At the r²SCAN+rVV10 level, magnesium cluster containing 5 atoms, supported on aluminum(111) (most stable isomer not lying flat on the surface) shows a shortest Mg-Mg bond length in the cluster of 2.96 angstrom, a shortest adsorbate–Al(surface) distance of 2.83 angstrom, a cluster-projected net spin moment, Hirshfeld scheme of 0.0 Bohr magnetons and an E$_{adh}$ (vs. isolated cluster at its as-adsorbed geometry, positive if bound) of 5.68 eV.
At the r²SCAN+rVV10 level, a cluster of 3 Mg atoms on the clean rutile TiO$_2$(110) surface (most stable isomer not lying flat on the surface) (remark: depends on the slab's thickness) shows a shortest Mg-Mg bond length in the cluster of 3.02 angstrom, a shortest adsorbate–O(surface) distance of 1.95 angstrom, a total Bader charge of the cluster of 2.72 e, a cluster-projected net spin moment, Hirshfeld scheme of 0.9 Bohr magnetons and an E$_{adh}$ (vs. isolated cluster at its as-adsorbed geometry, positive if bound) of 6.07 eV.
According to r²SCAN+rVV10, a 2-atom Mg cluster on Ru(0001), with a full layer of H in fcc hollows (lowest flat-lying form) has a shortest Mg-Mg bond length in the cluster of 2.88 angstrom, a shortest adsorbate–H(surface) distance of 2.03 angstrom, a cluster-projected net spin moment, Hirshfeld scheme of 0.4 Bohr magnetons and an E$_{adh}$ (vs. isolated cluster at its as-adsorbed geometry, positive if bound) of 3.51 eV.
According to r²SCAN+rVV10, Mg_2 supported on CH$_3$-passivated Si(111), every top-layer Si atom capped by a single CH$_3$ (lowest-energy 2D structure, lying flat) has a shortest Mg-Mg bond length in the cluster of 3.45 angstrom, a shortest adsorbate–H(surface) distance of 3.44 angstrom, a total Bader charge of the cluster of 0.09 e, a cluster-projected net spin moment, Hirshfeld scheme of 0.0 Bohr magnetons and an E$_{adh}$ (vs. isolated cluster at its as-adsorbed geometry, positive if bound) of 0.24 eV.